Calculated properties

r2SCAN+rVV10 run on T-phase (P4mm) PbZr0.5Ti0.5O3 (001) layer between two grounded Cr (001) contacts, 17 cation planes thick, ending in PbO, ordered alloy, bcc Cr strained to fit the film, abrupt single-domain model, planes counted from the interface that the polarization points away from (remark: not checked against measurements) finished: mean QTAIM charge of the cations in cation plane 1 = 1.22 e, mean QTAIM charge of the cations in cation plane 2 = 2.44 e, mean QTAIM charge of the cations in cation plane 3 = 1.39 e, mean QTAIM charge of the cations in cation plane 4 = 2.45 e, mean QTAIM charge of the cations in cation plane 5 = 1.40 e, mean QTAIM charge of the cations in cation plane 6 = 2.45 e
r2SCAN+rVV10 run on hydroxylated (1-102) face of α-Al2O3 with 4.1 singly coordinated and 4.1 multiply coordinated OH groups per nm², band of the bend of OH bonded to three Al (the higher in wavenumber of 2 such; 3 modes per cell) at the reacting site before the step O-H* + SiMe3(NMe2) → O-SiMe3* + HNMe2, cell area 1.2 nm² (remark: such values missed their lab check in r2SCAN+rVV10) finished: intensity-weighted mean harmonic frequency = 1229 1/cm, harmonic frequency with H replaced by D = 905 1/cm
r2SCAN on HSE06 geometries run on wurtzite GaN (P63mc), Sc on Ga's site next to Zn on Ga's site, charge 0, spin 1/2, about Cs symmetry, nucleus: Ga with 4 N at 1.94 to 1.95 Å, 4.43 Å from the atom with the most spin, mean of 2 alike (remark: the isotropic part lacks core polarization; in a test radical the isotropic part was over 25% off the all-electron value) finished: ⁶⁹Ga isotropic hyperfine coupling = -14.2 MHz, ⁶⁹Ga anisotropic hyperfine parameter b (A∥ = a + 2b) = 0.68 MHz
DFT (LDA) run on cation-codoped polar orthorhombic ZrO2 containing Si (3.12% of cation sites) and Ce (3.12% of cation sites), cell and ions relaxed to zero stress, single Zr30SiCeO64 SQS cell (remark: not checked against measurements; uncertain, as one strain is very soft) finished: bulk modulus (Voigt–Reuss–Hill average) = 216 GPa, Hill shear modulus, GH = 100 GPa
DD-RSH-CAM run on cubic Al4Sb3As (#215), Zr_{Al} center, alloy with an ordered atomic arrangement (remark: a further charge may be stable; this method missed its lab check) finished: highest stable defect charge state = 1 e, lowest stable charge state = 0.00 e
ωB97M-V without VV10//ωB97X-D3(BJ) run on gaseous Ni(OH)(hfac), name: (hexafluoroacetylacetonato)(hydroxo)nickel finished: dipole moment = 1.07 D
r2SCAN molecular dynamics run on H-covered Si(110) with one H adsorbed on each first-layer Si atom, one impact of a neutral 25 eV Ar atom, θ = 0°, impact point 0.1 Å from the uppermost Si atom, impact parameter 0.91 Å to an H at +1.2 Å and 0.10 Å to an Si at 0 Å relative to the top, Ts = 0 K, depth positive below the highest host atom, negative above (remark: one trajectory, not a mean) finished: projectile's kinetic energy 58.4 fs into the simulation = 0.42 eV, projectile's kinetic energy 92 fs into the simulation = 0.83 eV, projectile's kinetic energy 153.1 fs into the simulation = 0.67 eV, projectile's kinetic energy 189.8 fs into the simulation = 0.52 eV, projectile's kinetic energy 227.1 fs into the simulation = 0.64 eV, projectile's kinetic energy 292.1 fs into the simulation = 0.80 eV
DFT (r2SCAN) run on β-Ga2O3, Ca_{Ga}–V_{Ga} center, Ga sites with 4 O at avg. 1.84 Å and 6 O at avg. 2.00 Å, spin moment 2 μB for charge +2 and 1 μB for charge +1, metastable state at charges +2 and +1 (remark: one charge is never the lowest (negative U); the same atoms are lower as another defect; may be a broken-symmetry spin state; one charge would lose its carrier to a band) finished: offset ΔQ of the potential energy curve minima for charge states +2 and +1 = 0.94 amu^½ Å, largest atom displacement on changing charge state, +2/+1 = 0.07 Å
DFT (r2SCAN) run on amorphous InGaZnO_x (In/Ga/Zn molar ratio 2/1/2), O atom (bonded to 1 In and 3 Zn; 3.33 Å from the defect) at an O vacancy (charge 0; the missing O was bonded to 2 Ga and 1 Zn; nearest metals Ga at 1.3 Å, Zn at 1.9 Å, Ga at 2.7 Å, Zn at 2.8 Å and In at 3.4 Å) (remark: such values missed their lab check; a learned potential made the glass; includes a lasting rearrangement of the glass) finished: oxygen-17 quadrupolar coupling C_Q = 2.04 MHz, electric-field-gradient (EFG) asymmetry η = 0.66
r2SCAN ΔSCF run on amorphous gallium-zinc oxide (2:1 Ga:Zn), Ga atom (with a share of the trapped electrons; neighbours O at 1.86, 1.88 and 2.03 Å; nearest metal Ga at 2.55 Å; 1.73 Å from the defect) at an O vacancy holding one H (charge -1; as H on metal; the missing O was bonded to 3 Ga; nearest metals Ga at 1.6 Å, Ga at 1.7 Å, Ga at 2.2 Å, Zn at 3.3 Å and Ga at 3.5 Å) (remark: not checked against measurements; a learned potential made the glass; metals trap two of the electrons; without the cell's charged background, about 0.2 eV higher per unit of positive charge) finished: Ga 2p core-level binding energy shift relative to the Ga average in the defect-free film = -0.44 eV
ωB97M-V//ωB97X-D3(BJ) run on gas-phase oxidative addition Ru(Me-amd)2(CO) + Si2H6 → Ru(Me-amd)2(SiH3)2(CO), Me-amd: N,N'-dimethylacetamidinate (remark: this method missed its lab check on transition metals' reaction enthalpies; a species has a lower, rearranged form; the bond is only partly broken in the product) finished: ΔH of reaction at 298 K = -129.1 kJ/mol, molar Gibbs energy change on reaction at 100 °C and a pressure of 1 bar = -52.1 kJ/mol, molar Gibbs energy change on reaction at 200 °C and a pressure of 1 bar = -32.4 kJ/mol, molar Gibbs energy change on reaction at 300 °C and a pressure of 1 bar = -13.1 kJ/mol, molar Gibbs energy change on reaction at 400 °C and a pressure of 1 bar = 5.9 kJ/mol
LAK ΔSCF on r2SCAN geometries run on amorphous gallium-zinc oxide (1:2 Ga:Zn), Ga atom (neighbours O at 1.84, 1.86 and 1.91 Å; H at 1.58 Å; nearest metal Zn at 2.96 Å; 1.58 Å from the defect) at an O vacancy holding one H (charge +1; as H on metal; the missing O was bonded to 1 Ga and 3 Zn; nearest metals Ga at 1.7 Å, Zn at 2.2 Å, Zn at 2.3 Å, Zn at 2.6 Å and Zn at 3.4 Å) (remark: not checked against measurements; a learned potential made the glass; without the cell's charged background, about 0.2 eV higher per unit of positive charge) finished: Ga 2p core-level binding energy shift relative to the Ga average in the defect-free film = 0.05 eV
PBEsol ΔSCF on r2SCAN geometries run on o-Hf0.5Zr0.5O2 layer with TiN(111) contacts on both sides and a surplus of 5.6 O atoms per nm², Hf atom (bonded to 5 O at 2.03 to 2.17 Å and 1 F at 2.15 Å; bonded to the added F; 3.0 Å into the orthorhombic Hf0.5Zr0.5O2 from the electrode's outer plane that the polarization points towards) at interstitial F (2.4 Å into the orthorhombic Hf0.5Zr0.5O2 from the electrode's outer plane that the polarization points towards) in a stack (remark: atoms' shifts narrowly missed their lab check; one small model of the interface; the oxide has a head-to-head domain wall; without the defect, a final state screened by an electron from the metal, up to 1 eV under the poorly screened one; a final state screened by an electron from the metal, up to 1 eV under the poorly screened one; the frozen core made Hf's shifts 21% too large in test molecules) finished: ΔBE (Hf 4f, same atom, with defect minus without) = -0.01 eV, initial-state contribution to the Hf 4f core-level shift relative to the same atom without the defect = -0.20 eV, final-state contribution to the Hf 4f core-level shift relative to the same atom without the defect = 0.19 eV
DLPNO-CCSD(T)/CBS//B3LYP-D4 plus ωB97M-V/SMD solvation run on B–O bond cleavage in B(OH)2-OSi(OH)3 (a borosilicate glass cluster model) by OH⁻ in aqueous solution, 2 additional explicit water molecules, 1 M etchant, associative mechanism (remark: this method missed its lab check; the change with temperature is unreliable) finished: common logarithm of the transition-state theory (TST) rate per bond per second in 1 molar etchant at 80 °C = 5.0
DFT-PBEsol run on orthorhombic HfSi2 (#63), N_{i}–V_{Si} center, vacancy on the 4c Si site whose nearest neighbor is Si at 2.58 Å, in a hole beside the vacant site (remark: not checked against measurements) finished: formation energy relative to that of off-center N on Si's site, at the 4c Si site whose nearest neighbor is Si at 2.58 Å = -0.10 eV, defect formation energy relative to the lowest-energy N site at the Hf-rich limit where a native defect becomes spontaneous = 1.03 eV, defect formation energy relative to the lowest-energy N site at the Si-rich limit where a native defect becomes spontaneous = 2.73 eV, relative formation energy of N (most stable site = 0) at chemical potentials midway between the two limits = 1.03 eV
RPBE run on a 6-atom Sn cluster on bare CoSi2(111), ending in a Si-Co-Si trilayer, lowest form found, unreacted with the surface (remark: the same calculation in r2SCAN+rVV10 missed its lab check; a larger cell may hold a lower, longer shape) finished: Eb = [n E_adatom/slab − E_cluster/slab − (n − 1) E_slab]/n = -0.53 eV, ΔE for detaching one adatom to infinite separation on the surface = -0.76 eV, E_bind per atom, free-atom reference (positive = stable) = 3.33 eV, ΔE of fission into supported clusters of size 4 and 2 = 0.30 eV, ΔE of fission into supported clusters of size 3 and 3 = 0.18 eV
DFT-PBEsol run on Rh (Fm-3m), adsorbed atomic H on the (111) surface, unreconstructed, with the B step (close-packed, with a triangular microfacet), on the vicinal (332) surface with terraces 12.3 Å wide, one H per 8.0 Å of step, with H in the terrace's middle, in an hcp hollow, bonded to 3 Rh of the terrace (remark: converged only to about 0.04 eV) finished: work-function shift Δφ with respect to the clean surface = 0.00 eV
rev-vdW-DF2 run on CH3O adsorbed on the Ru(0001) surface precovered with 5.9 × 10^14 CH3/cm², surface cell area 1.02 nm² finished: sum of net atomic Bader charges over the adsorbate = -0.53 e, adsorption-induced work function change = 0.10 eV, top harmonic vibrational frequency of the adsorbed species = 2962 1/cm
r2SCAN+rVV10 run on M-phase (P21/c) ZrO2 (-111) film with 6 layers of metal ions and vacuum on both sides, clean, co-doped with 1 Nb_Zr + 1 N_O per 44 Å² cell in the outermost cation layer (remark: not checked against measurements) finished: mean doping-induced bond-vector change in cation layer 1 from the dopant-side face = 0.10 Å, mean doping-induced bond-vector change in cation layer 2 from the dopant-side face = 0.04 Å, mean doping-induced bond-vector change in cation layer 3 from the dopant-side face = 0.02 Å, mean doping-induced bond-vector change in cation layer 4 from the dopant-side face = 0.01 Å, mean doping-induced bond-vector change in cation layer 5 from the dopant-side face = 0.01 Å, mean doping-induced bond-vector change in cation layer 6 from the dopant-side face = 0.01 Å
PBEsol at r2SCAN's lattice run on monoclinic HfO2 (#14), Si_{Hf}–Cu_{i} center, charge 0, C1 symmetry, local vibrational mode: the 2nd highest of 2, mainly a stretch of O-Si (remark: its lab check passed, but had no case like this) finished: harmonic vibrational frequency = 878 1/cm
rev-vdW-DF2 run on the reaction AlH(EtCp)* → Al(EtCp)* + H* on Al-terminated NiAl(100) finished: breaking Al-H bond distance at the TS = 2.75 Å, imaginary frequency of the transition state (magnitude, rigid slab) = 558 1/cm, Q_ads^TS (Bader, net) = -3.23 e, zero-point vibrational energy correction to the forward reaction barrier = -0.08 eV
r2SCAN ΔSCF on r2SCAN+rVV10 geometries run on pristine copper (111) substrate, C atom (bonded to 2 H, C and S; one of 2 alike) of intact adsorbed Et2S, adsorbate coverage of 1.14 per nm² (remark: its lab check passed, but had no case like this) finished: C 1s BE (vs. EF, one-point calibration to experiment) = 285.44 eV
transition-state theory with Eckart tunneling on ωB97M-V//ωB97X-D3(BJ) run on gas-phase oxidative addition Ir(acac)(cod) + N2H4 → Ir(acac)(NH2)2(cod), acac: acetylacetonate, cod: 1,5-cyclooctadiene (remark: this method missed its lab check on rates; spin-contaminated; may be far slower at low pressure) finished: high-pressure-limit log₁₀(reaction efficiency per collision) at 100 °C = -31.5, high-pressure-limit log₁₀(reaction efficiency per collision) at 200 °C = -26.0, high-pressure-limit log₁₀(reaction efficiency per collision) at 300 °C = -22.4, high-pressure-limit log₁₀(reaction efficiency per collision) at 400 °C = -19.9
HISS run on 4H-SiC (P63mc), O on C's site next to a vacancy of C, on the hexagonal site of C and the quasi-cubic site of C, net spin 0 μB at charge 0 and 1 μB at charge -1, in a metastable form at charge 0 (remark: such values missed their lab check) finished: Franck–Condon shift dFC in charge state 0, from the geometry of charge state -1 = 0.43 eV, Huang-Rhys parameter for charge state 0, from the relaxed geometry of charge state -1 = 7.3, effective mode energy in charge state 0, one-dimensional 0/-1 configuration coordinate = 52 meV, Franck–Condon shift dFC in charge state -1, from the geometry of charge state 0 = 0.37 eV, Huang-Rhys parameter for charge state -1, from the relaxed geometry of charge state 0 = 6.7, effective mode energy in charge state -1, one-dimensional 0/-1 configuration coordinate = 48 meV
PBEsol ΔSCF on r2SCAN+rVV10 geometries run on bare β-Si3N4(0001), O atom (bonded to H and C; donating an H bond to N) of intact adsorbed HCOOH, coverage 0.67 per nm² (remark: its lab check passed, but had no case like this; the surface is metastable, as it has a lower form; at best metastable, as a reacted form is lower) finished: O 1s core-level binding energy (CLBE, from the surface's pre-adsorption vacuum level, aligned to one measured peak) = 537.98 eV
HSE06//r2SCAN+rVV10 run on initially clean amorphous InGaZnO4 with 6.0 O atoms per nm² each replaced by 2 Cl, removal of one surface atom as GaCl3(g), 1.16 nm² surface cell (remark: not checked against measurements; a rebuilt layer, which a real surface needn't reach; an upper bound; one patch of a glass that a learned potential made) finished: energy cost of removal at the easiest site found, with any ligands abstracted from the surface = 0.17 eV
r2SCAN+rVV10 run on amorphous carbon hydrogenated to 36 at.% H (model composition C96H54), reaction C=C + HBr → C(Br)-CH of one molecule with one C=C bond, lowest of all such bonds tested (remark: barely checked against measurements; the glass is a bond-switching model; probably about 0.2 eV too low, to judge by coupled cluster on molecules) finished: energy of the activated complex relative to the free gas and the bare glass = 0.34 eV
hybrid DFT (HSE06) run on baddeleyite (ZrO2), C_{i} center, net spin moment: 1 μB for charge -3, 0 μB for charge -4, metastable defect configuration for charge -3 (remark: one charge is never the lowest (negative U); the same atoms are lower as another defect; such energies were too low in their lab check) finished: Eem^vert (e⁻ capture, initial q = -3) = 0.50 eV, optical ionization energy (vertical) for electron detrapping from charge -4 = 3.13 eV
HISS + one-dimensional multiphonon theory with HSE06 coupling run on BN (F-43m), vacancy of B, net spin 2 μB at charge +1 and 3 μB at charge 0, in a metastable form at charge +1 (remark: may be a broken-symmetry spin state; such values missed their lab check badly, and real capture can be far faster) finished: direct MPE hole capture cross section at 300 K (initial charge 0) = 1.6e-15 cm²
HSE06+D3(BJ)//r2SCAN+rVV10 run on Ru_2 cluster supported on a MoTe2 monolayer, non-reacted adsorption configuration (remark: the same calculation in r2SCAN+rVV10 missed its lab check; rests on an intact structure that is metastable against reacting with the surface; the flat form isn't level) finished: heaped or upright form energy, taken relative to the flat-lying form = 0.68 eV
DFT (r2SCAN) run on amorphous In-Ga-Zn oxide (In:Ga:Zn = 1:1:2), In atom (bonded to 6 O; 2.70 Å from the defect) at interstitial H (charge +1; as a hydroxyl; nearest metals Zn at 2.5 Å, Zn at 2.5 Å, In at 2.7 Å, In at 2.7 Å and In at 2.7 Å) (remark: such values missed their lab check, which had only other elements; a learned potential made the glass; includes a lasting rearrangement of the glass; the sign means little, as η is near 1) finished: quadrupole coupling constant C_Q of ¹¹⁵In = 144 MHz, electric-field-gradient (EFG) asymmetry η = 0.98
hybrid DFT (HSE06) run on interstitial O near the interface of SiO2 on Si0.75Ge0.25(001) strained to Si, 3.7 Å into the amorphous SiO2 from interface 2, bonded to 1 O + 1 Si at charge 0, bonded to 2 Si at charge -2 (remark: one site in one model; the defect moves or rebonds away from this site; its depth differs with its charge; this method missed its lab check) finished: -1/-2 CTL relative to the Si0.75Ge0.25 VBM = 0.56 eV, distance below the Si0.75Ge0.25 CBM of the Fermi level at which charge states -1 and -2 have equal formation energy = 0.35 eV, (-1/-2) charge transition level above the VBM of amorphous SiO2 = 4.73 eV, thermodynamic transition level (-1/-2), energy below the conduction band minimum of amorphous SiO2 = 2.74 eV